Crystal, Space group, System, Functional, Remark, Result
monoclinic ZrO2, -, "Ge–N defect pair (Ge_Zr–N_O), charge +4, at a 3-fold site of O, C1 symmetry, local vibrational mode: the 2nd highest of 2, mainly a stretch of O-N", DFT (r2SCAN), "its lab check passed, but had no case like this", harmonic vibrational wavenumber 1041 cm⁻¹; ν̃_harm (¹⁴N → ¹⁵N at the defect's N) 1019 cm⁻¹; harmonic LVM frequency with one ¹⁶O located 1.35 Å from the defect N replaced by ¹⁸O 1024 cm⁻¹
Cl/Ge(100) at a coverage of 12.5 nm⁻² (substrate initially bare with p(2×2) buckled dimers), -, "recoil ejection of GeCl2 from the surface, one run with GeCl2 recoiling as a unit at an initial 3.313 eV along the outward normal, bound to the surface by 2 Ge–Ge bonds, its Ge starting 1.46 Å below the uppermost atom, 1.28 nm² supercell at 0 K", r²SCAN molecular dynamics, -, vertical displacement of GeCl2 at 24.79 fs 0.500 Å; vertical displacement of GeCl2 at 56.02 fs 1.04 Å; vertical displacement of GeCl2 at 96.21 fs 1.54 Å; vertical displacement of GeCl2 at 149.79 fs 2.02 Å; vertical displacement of GeCl2 at 216.77 fs 2.52 Å; vertical displacement of GeCl2 at 297.15 fs 3.02 Å
Ti5Si3, P63/mcm, "interstitial S diffusion, parallel to [001] (fastest direction), S2 pressure of 1 bar, dilute-solution approximation, ignoring compound precipitation", PBEsol + harmonic transition-state theory on rescaled r²SCAN geometries and vibrations, "not checked against measurements; a lower path may have been missed; beyond the dilute limit, so only a formal value", common logarithm of the permeability coefficient in atoms per metre per second at 100 °C 26.1; common logarithm of the permeability coefficient in atoms per metre per second at 400 °C 21.8; common logarithm of the permeability coefficient in atoms per metre per second at 800 °C 19.9
elementary step Ru(dmbd)(CO)3* → Ru(CO)3* + dmbd* on the Ru(10-15) surface, -, "dmbd: 2,3-dimethylbutadiene", harmonic transition-state theory on optB88-vdW//rev-vdW-DF2, the same calculation in rev-vdW-DF2 missed its lab check on barriers; it probably has a faster way to split; DFT didn't follow the whole path, "base-10 logarithm of the forward reaction rate constant in s⁻¹ at 200 °C 7.6; base-10 logarithm of the forward reaction rate constant in s⁻¹ at 300 °C 8.6; base-10 logarithm of the forward reaction rate constant in s⁻¹ at 400 °C 9.4; log10(k_rev/s⁻¹) at 300 °C, per site at unit coverages -1.3"